| formula | space group | system | functional | substitutional energy [eV] |
|---|---|---|---|---|
| yttrium hexaboride | Pm-3m | vanadium substituting for Y, 1 out of 8 | HSE06 | 2.9 |
| ordered YTe0.5S0.5 | P63/mmc | Se substituting for S (SeS), 1 out of 8 | PET-MAD-S 1.6 (machine-learned potential) | 0.6 |